[r²SCAN] rhombohedral Rb2WO3(TeO3) [R3m], (10-14) surface: γ_surf = 0.32 J/m^2